Simulation summary

Q: What does r2SCAN give for InZn₄Mg (space group F4̄3m, #216)?
A: The reflectance at a wavelength of 450 nm is 87 %, the reflectance at a wavelength of 550 nm is 90 %, the reflectance at a wavelength of 633 nm is 91 % and the reflectance at a wavelength of 650 nm is 91 %.

Task: estimate the r²SCAN+U result for KNiVO₄·H₂O (space group Pmn2₁, #31).
Answer: n(K 3p) per atom summed over filled states 6.0, occupied K 3p band center relative to the valence band maximum -11.74 eV, n(Ni 3d) per atom summed over filled states 8.2, occupied Ni 3d band center relative to the valence band maximum -2.47 eV, n(V 3d) per atom summed over filled states 3.0 and occupied V 3d band center relative to the valence band maximum -3.18 eV

Task: estimate the r²SCAN+rVV10 result for C₁₀H₁₀N₂O₈S₂Zn (space group P1̄, #2).
Answer: electron density-of-states effective mass 9.1 m0, Nc at 300 K 6.9e+20 cm⁻³, spacing of the two lowest CBs 0.00 eV, mh 28 m0, mdh* 15 m0 and effective density of states at the valence band edge at 300 K 1.4e+21 cm⁻³

Task: estimate the r²SCAN+rVV10 shifted to the HSE06 gap result for Dy₂NdTl₃Te₆ (space group C2/m, #12).
Answer: index of refraction along b at a wavelength of 589 nm 3.54, refractive index na at 589 nm 3.54 and RI (λ = 589 nm, ⊥ ab plane) 3.58

Q: What does r2SCAN give for τ-Al₃Ni₂₀B₆?
A: The B0 is 239 GPa.

Task: estimate the r²SCAN+rVV10 result for Nd(NH₂SO₃)₃·2H₂O (space group P1̄, #2).
Answer: electron effective mass at 19° from the a axis 2.2 m0, electron effective mass at 13° from the normal to the ac plane 2.4 m0 and electron effective mass along a direction 23° from the reciprocal axis c* 3.5 m0

Task: estimate the r2SCAN result for GaCo₂Ca (space group Pmma, #51).
Answer: n(Co 3d) per atom summed over filled states 7.8, centre of gravity of the occupied Co 3d states with respect to the Fermi energy -2.73 eV, n(Ga 4s) per atom summed over filled states 1.5, centre of gravity of the occupied Ga 4s states with respect to the Fermi energy -6.38 eV, n(Ga 4p) per atom summed over filled states 2.8 and centre of gravity of the occupied Ga 4p states with respect to the Fermi energy -2.35 eV

Q: What does r2SCAN give for InCa₆O₈ (space group Fm3̄m, #225)?
A: The spontaneous magnetization is 0.054 T and the electron spin polarisation at εF is -100 %.

Q: What does HSE06 give for Ag₃K₂CsP₂ (space group R3̄m, #166)?
A: The calculated bandgap energy is 1.6 eV.

Q: What does r²SCAN+U give for Ni₅P₆TeO₂₄ (space group R3, #146)?
A: The largest sphere-integrated spin magnetisation is 1.79 μ_B.

Q: What does r2SCAN give for SrCaCl2F2 (space group P4/nmm)?
A: The electron effective mass m* is 0.62 m0.

Q: What does r2SCAN give for V2CoRh (space group P4/mmm)?
A: The n(V 3d) per atom summed over filled states is 3.9, the centre of gravity of the occupied V 3d states with respect to the Fermi energy is -1.95 eV, the n(Co 3d) per atom summed over filled states is 7.8, the centre of gravity of the occupied Co 3d states with respect to the Fermi energy is -2.11 eV, the n(Rh 4d) per atom summed over filled states is 8.3 and the centre of gravity of the occupied Rh 4d states with respect to the Fermi energy is -3.52 eV.

Q: What does r2SCAN give for ordered Mg₀.₂₅Zn₀.₇₅ (space group P6₃/mmc, #194)?
A: The enthalpy of formation is -0.1 eV per atom.

Q: What does r²SCAN+U shifted to the HSE06 gap give for Ce₂Na₂Br₇ (space group Imm2, #44)?
A: The refractive index na at 589 nm is 1.79, the index of refraction along b at a wavelength of 589 nm is 1.99 and the index of refraction along c at a wavelength of 589 nm is 3.11.

Q: What does r²SCAN shifted to the HSE06 gap give for ordered Rb₀.₅K₁.₅SeO₃ (space group P3̄, #147)?
A: The long-wavelength refractive index is 1.63, the electronic contribution to the dielectric constant is 2.66, the refractive index at a wavelength of 589 nm is 1.65, the birefringence in the long-wavelength limit is 0.094, the Δn at 589 nm is 0.102 and the Abbe number Vd is 42.

Task: estimate the r2SCAN result for RuNa₃O₅ (space group P3₁21, #152).
Answer: m* of holes parallel to the (001) plane 22 m0